When PbZn3S4 [R3m] (using the PbZn3Se4 cell parameters) is calculated with r2SCAN, the theoretical bandgap is 0.91 eV.
When CrB2 (P6/mmm) is measured, the band gap is 0 eV (a metal, no gap). When CrB2 [Cmmm] (spins up-down-up-down) is calculated with LDA, the theoretical bandgap is 0.00 eV.
When Pt5Zn3 [Cmmm] is calculated with HSE06, the theoretical bandgap is 0.00 eV.
When BiSbS3 [C2/m] is calculated with HSE06+D3, the theoretical bandgap is 1.59 eV.
We ran HSE06 on ScNb3C2P2 [P3m1] (uniaxial [1-100] strain of +1%) and found that its theoretical bandgap is 0.00 eV.
We ran PBEsol on La2Pt3ZnSn4 [P-4m2] and found that its theoretical bandgap is 0.00 eV.
When Rb2Si2Se5 [C2/c] ((001)-plane biaxial strain: -3.6%) is calculated with HSE06, the theoretical bandgap is 3.50 eV.
When ScHfIn4 [F-43m] is calculated with HISS+SOC, the theoretical bandgap is 0.00 eV.
We ran HSE06+D3 on C34H16 [P21/c] ((001)-plane biaxial strain: -2.25%, cell clamped out of plane) and found that its theoretical bandgap is 1.95 eV.
We ran PBEsol+DMFT on Fe2InSi [P4/mmm] and found that its theoretical bandgap is 0.00 eV.
When Ba2TlSbO6 [P4/mmm] (ordered, space group P4/mmm, 33% unlike pairs) is calculated with PBE0 (remark: doubtful: the k-points may have missed a band edge, or a crossing of bands), the theoretical bandgap is 0.33 eV.
We ran mTASK on Cs3In3P2 [R-3m] and found that its theoretical bandgap is 0.00 eV.
We ran HSE06 on Cd4S2SeTe [P3m1] and found that its theoretical bandgap is 0.84 eV.
We ran r2SCAN on Pb5HgSe3Te3 [P3m1] and found that its theoretical bandgap is 0.61 eV.
We ran SCAN on Pd2Pt2Al [I4/mmm] (using the Pd2Au2Al cell parameters) and found that its theoretical bandgap is 0.00 eV.
When Sr4As2ClBr [P-1] (at a pressure of 1.5 GPa) is calculated with HSE06, the theoretical bandgap is 1.16 eV.